Q: What does DFT (r2SCAN) give for Be2SeS [I-42d]?
A: The peak electromechanical coupling k² of the shear thickness mode is 1.3 %, the maximum clamped-film piezoelectric constant e31,f is 0.25 C/m2 and the maximum energy harvesting figure of merit is 1.0 GPa.

Q: What does DFT (PBEsol) give for Nb2FeB2 [P4/mbm, #127]?
A: The plasma energy of the carriers of each spin is 2.4 eV, the DOS at EF per spin channel is 0.24 per eV per atom, the electron–phonon coupling constant λ for each spin channel is 0.38 and the transport electron-phonon coupling constant for each spin channel is 0.42.